Simulation summary

- dried a-SiO2 slab with a free OH coverage of 1.4 nm⁻² and strained Si exposed at the surface, C atom (bonded to 3 H and C; one of 4 alike) of intact adsorbed Zr(NEtMe)4, coverage 0.69 per nm²: PBEsol ΔSCF on r2SCAN+rVV10 geometries (remark: its lab check passed, but had no case like this; one small patch, and a learned potential made the glass; the surface is metastable, as it has a lower form; at best metastable, as a reacted form is lower) C 1s binding energy (referenced to the vacuum level of the adsorbate-free surface, calibrated to one measured line) 290.12 eV
- amorphous In-Ga-Zn-O (In:Ga:Zn = 10:1:1), Ga atom (neighbours O at 1.83, 1.85 and 1.87 Å; H at 1.63 Å; nearest metal Ga at 2.98 Å; 1.63 Å from the defect) at an O vacancy holding one H (charge +1; as H on metal; the missing O was bonded to 2 Ga and 1 Zn; nearest metals Ga at 1.8 Å, Zn at 1.9 Å, Ga at 2.8 Å, Ga at 3.2 Å and In at 3.5 Å): HSE06 on r2SCAN geometries (remark: such values missed their lab check; a learned potential made the glass) gallium-71 quadrupolar coupling C_Q -7.1 MHz, electric-field-gradient (EFG) asymmetry η 0.07
- Si(OH)3–CH3 + OH⁻(aq) (Si–C cleavage, low-k SiCOH cluster model), 2 further explicit waters, etchant at 1 mol/L, associative path: ωB97M-V/C-PCM//B3LYP-D4 (remark: this method missed its lab check; B3LYP-D4 and ωB97M-V disagree, so the saddle may be misplaced) Gibbs energy of activation at 25 °C taken as the largest increase from the reactants or any preceding minimum 116.4 kJ/mol, per-bond log10 TST rate (rate in s⁻¹) for 1 M etchant at T = 25 °C -7.6
- one Sc interstitial in organosilicate glass (SiCOH) with one CH3 per Si, charge +1, mean over cells: r²SCAN (remark: the glass is a bond-switching model) QTAIM charge of Sc at the start of migration 2.07 e, total magnetization at the starting point of the migration path 0.0 μB, first-neighbor distance of Sc at the starting point of the migration path 1.89 Å, distortion energy of the amorphous matrix in the initial state of migration 9.65 eV
- surface-hydroxylated (0001) α-Al2O3 (areal density of bridging OH = 15.3 nm⁻²), C atom (in a molecule with no bond to the surface; bonded to 3 H and C; one of 2 alike) of intact adsorbed Ru(EtCp)2, coverage 0.73 per nm²: PBEsol ΔSCF on r2SCAN+rVV10 geometries (remark: not checked against measurements) core-level C 1s binding-energy shift (relative to C bonded to 3 H and C in gaseous Ru(EtCp)2) -1.01 eV
- amorphous In-Ga-O with In:Ga = 1:5, Ga atom (bonded to 4 O; to 5 O without the defect; 3.31 Å from the defect) at an O vacancy with two H 3.9 and 4.1 Å away (charge 0; as two H on metals; the missing O was bonded to 3 Ga; the metals nearest to the vacant site are Ga at 2.1 Å, Ga at 2.1 Å, Ga at 2.8 Å, Ga at 2.9 Å and Ga at 2.9 Å): LAK on r2SCAN geometries (remark: such values missed their lab check; a learned potential made the glass; includes a lasting rearrangement of the glass) gallium-71 quadrupolar coupling C_Q 19.5 MHz
- Ru [P63/mmc], cleavage through a sheet of Au on Ru sites in the (0001) plane, 3.95 Au per nm² or 1 per 4 primitive cells of the plane, neutral cell, cut between atomic planes 2.13 Å apart: PBEsol on rescaled r2SCAN geometries (remark: not checked against measurements) relaxed W_sep (total for the two surfaces) 5.05 J m⁻²
- diffusion of the pair of substitutional Si and a vacancy on Ni sites in bulk CsCl-type NiAl: RPBE (remark: not checked against measurements; the defect's lowest form includes an antisite, and might come apart; a path might leave an antisite behind) Em 2.11 eV
- magnesium in place of an titanium atom in amorphous Ti38B25N37, mean over sites: PBEsol on r2SCAN geometries (remark: not checked against measurements; a learned potential made the glass) energy of substitution with Mg and Ti chemical potentials taken from the bulk elements 1.70 eV
- zinc-blende ZnSe [F-43m, No. 216], Cu-on-Zn substitution, net spin 1 μB at charge 0 and 0 μB at charge -1: HSE06 + one-dimensional multiphonon theory (remark: from an extrapolated curve; other routes probably dominate; such values missed their lab check badly, and real capture can be far faster) direct NMP hole capture cross section, 300 K, charge state -1 4.1e-17 cm², direct NMP hole capture cross section, 150 K, charge state -1 1.3e-18 cm², direct NMP hole capture cross section, 450 K, charge state -1 3.1e-16 cm², direct multiphonon rate coefficient for hole capture at T = 300 K into the defect with initial charge q = -1 5e-10 cm³/s, Ea of the hole-capture cross-section σp(T) around 300 K (initial charge state q = -1) 0.14 eV
- gallium nitride (GaN) [P63mc, No. 186], Sc replacing Ga at a screw-type threading dislocation with a c-type Burgers vector, Burgers vector [0001], line along [0001], lowest core structure found, one defect per 10.4 Å of line: dielectric-dependent r2SCAN hybrid on r2SCAN geometries (remark: the same calculation in r2SCAN missed its lab check in Si) defect–dislocation interaction energy at defect charge q = 0, with attraction counted as positive 0.92 eV
- zinc-blende indium phosphide, P vacancy adjacent to a C-on-P substitution, in its lowest form at each charge: DD-r2SCAN relaxation volume ΔV_rel of the +2 charge state, Fermi energy at the valence band edge 2.6 Å^3, relaxation volume in charge state +2 with the Fermi level at the conduction band minimum 30.6 Å^3, (dE_f/dε_∥)_min over orientations, (001) biaxial strain, tension positive, q = +2, EF = E_VBM -29 meV/%, largest (most positive) strain derivative of the formation energy among defect orientations, (001) biaxial tension, charge state +2, Fermi level at the valence band maximum -1 meV/%, rate of change of the formation energy with uniaxial-stress tensile strain along [110], q = +2, Fermi energy at the valence band edge, lowest value over orientations -27 meV/%, maximum strain derivative of the defect formation energy over orientations, uniaxial tension along [110], charge state +2, Fermi level at the VBM 0 meV/%
- Ta(NtBu)(NEt2)3 adsorbed on Si(100)-(2×1), with one F on each dimer atom, coverage 0.42 per nm², intact: r2SCAN+rVV10 (remark: at best metastable, as a reacted form is lower in r2SCAN+rVV10) adsorbate charge state from Bader charge analysis (net charge, electron gain negative) 0.17 e, change in vacuum level on adsorption -1.05 eV
- carbon (C) [Fd-3m, No. 227], C vacancy adjacent to a substitutional Te atom, in the lowest form on its migration path: r²SCAN (remark: depends on the cell's size; this method missed its lab check) minimum principal component of the elastic dipole tensor for q = 0 (positive = expansive) -5.6 eV, middle principal value of the elastic dipole tensor Pij at q = 0 (positive = expands the crystal) 47.5 eV, elastic dipole tensor, max. principal value (q = 0, > 0 for expansion) 47.5 eV
- ordered Mg0.75Cd0.25Te [P-43m, No. 215], Bi-on-Cd substitution, an ordered alloy: DD-RSH-CAM shortest Bi–Te separation, defect charge -1 3.03 Å, distance of the Bi atom from the lattice site, charge -1 1.05 Å
- the reaction cyclo[C(CO)CHCHCHCH]* + O* → cyclo[C(CO)CCHCHCH]* + OH* on Pt(111): optB88-vdW//rev-vdW-DF2 (remark: the same calculation in rev-vdW-DF2 missed its lab check) ETS − EIS, with the reactants adsorbed separately as the initial state 1.51 eV
- zinc-blende gallium arsenide [F-43m, No. 216], Ag-on-Ga substitution, net spin 1 μB at charge -1 and 0 μB at charge -2: r²SCAN (remark: such barriers missed their lab check, and real ones can be far lower) classical electron capture barrier at charge -1 from the configuration coordinate diagram 0.38 eV, ΔEb for e⁻ capture (Marcus), initial charge state -1 0.49 eV, Marcus barrier for hole capture in charge state -2 0.49 eV
- clean In2O3(111) (bixbyite, space group Ia-3), Cl atom (in Cl3Si; bonded to Si; Cl-Si 2.10 Å) of reacted SiCl4 (split into Cl3Si (on O) and Cl (on In)), coverage 0.56 per nm²: HSE06 ΔSCF on r2SCAN+rVV10 geometries (remark: not checked against measurements; other products may be lower) Cl 2p3/2 XPS chemical shift referenced to the Cl atom bonded to Si in the free SiCl4 molecule -0.89 eV
- diffusion of the pair of substitutional Cl and a vacancy on Al sites along the Σ3 (112)[1-10] symmetric tilt grain boundary in L12 Al3Sc: RPBE (remark: not checked against measurements) Em along [1-10] 1.70 eV, Em along [11-1] 1.64 eV, minimum migration barrier over directions, relative to the bulk value 0.23 eV, migration barrier in the easiest direction minus the bulk's, plus the segregation energy -1.16 eV
- m-zirconia, O vacancy adjacent to a La-on-Zr substitution, charge +2, spin 1/2, on the O site with 3 Zr at a mean 2.09 Å, about C1 symmetry, nucleus: O with 3 Zr at 2.04 to 2.16 Å, 2.77 Å from the atom with the most spin: HSE ¹⁷O A_iso -6.65 MHz, electron–nuclear dipolar coupling constant T for ¹⁷O (A∥ = A_iso + 2T) -6.71 MHz, quadrupolar coupling constant χ of oxygen-17 -0.90 MHz, EFG asymmetry (Vxx − Vyy)/Vzz 0.70, integrated spin magnetization in the atom's Voronoi volume 0.038 electrons, net s-electron spin within the atom's projector augmented-wave sphere 0.001 electrons
- clean ZrN(100) surface after uptake of 7.2 F atoms/nm², 0.84 nm² cell: r2SCAN+rVV10 (remark: from a provisional projection) ICOHP_avg,before of retained Zr–N back bonds for surface Zr that ends up bonded to 1 added F -3.69 eV, mean ICOHP of remaining zirconium–nitrogen back bonds after the modification at surface Zr attached to 1 added F -3.17 eV
- pristine Ta(110), C atom (in CH3; bonded to 3 H, and to 3 Ta of the surface) of reacted Pt(MeCp)Me3 (split into C8H13Pt (on Ta) and CH3 (on Ta)), coverage 0.81 per nm²: r2SCAN on r2SCAN+rVV10 geometries (remark: other products may be lower) Bader effective charge of carbon in the ground state -0.70 e, Bader atomic charge q(C) in the core-hole final state, hole charge counted -1.37 e, Bader electrons gained by the adsorbate upon core-hole creation (overestimates the charge transfer) 0.62
- the reaction OH* → H* + O* on Al-terminated D023-ZrAl3(110): harmonic transition-state theory on rev-vdW-DF2 (remark: this method missed its lab check on barriers) 200 °C forward rate constant, log10(k/s⁻¹) 4.7, 300 °C forward rate constant, log10(k/s⁻¹) 6.2, 400 °C forward rate constant, log10(k/s⁻¹) 7.2, log10 kb (s⁻¹ per site, unit coverages) at 300 °C 1.2
- amorphous In-Ga-Zn-O (In:Ga:Zn = 3:2:1), O atom (bonded to 3 Ga at 1.88 to 2.05 Å), defect-free, quenched sample 3: HSE06 on r2SCAN geometries (remark: such values missed their lab check; a learned potential made the glass) ¹⁷O quadrupole coupling constant (C_Q) 4.95 MHz